compound	space group	functional	bulk modulus B [GPa]
monoclinic Rb2Ti2O5 (rubidium titanium oxide)	C2/m, monoclinic	DFT (r2SCAN)	66
monoclinic Ge3Mo2O12	C2/c, monoclinic	r2SCAN+rVV10	97
monoclinic W2Re3O2N8H5	Cm, monoclinic	r2SCAN+rVV10	160
orthorhombic Rh-Ir-Pt compound RhIrPt	Cmcm, orthorhombic	DFT (r2SCAN)	304